Computed values

Zr3AlN (001) deposited on CdZnTe2 (100) [zincblende (110)]; r2SCAN+rVV10; shortest distance across the interface 2.87 angstrom; interfacial dipole shift -0.498 eV
AsSe2 (space group C2); r2SCAN+D4; formation energy -0.10 eV atom⁻¹
Co2Si (100) deposited on Gd3GaO6 (110); r2SCAN+rVV10; shortest distance across the interface 1.83 angstrom; interfacial dipole shift 1.55 eV
SnO (001)/Si (100), fit 2; r2SCAN+rVV10 with HSE06 band edges; valence band discontinuity ΔE_v (positive if higher in SnO) 0.256 eV; conduction band discontinuity ΔE_c (positive if higher in SnO) -0.618 eV
Sn (100)/Al2O3 (01−12) (corundum structure); r2SCAN+rVV10; interlayer distance at the interface 2.57 angstrom
AlGaAs2 (110) with a Ti overlayer; r²SCAN; interfacial energy γ -0.831 J/m²
ScZr (space group P-6m2); r²SCAN; largest atom-resolved magnetic moment 0.14 μB; μ_0M_s 0.07 T; magnitude of the spin polarisation of the Fermi-level density of states 3 %; E(lowest non-FM order) − E(FM) 4 meV per magnetic atom
Na (110) deposited on ScAs (100); r2SCAN+rVV10; separation work 0.774 J/m²; shortest distance across the interface 2.86 angstrom; ΔΦ (Na relative to ScAs) -1.41 eV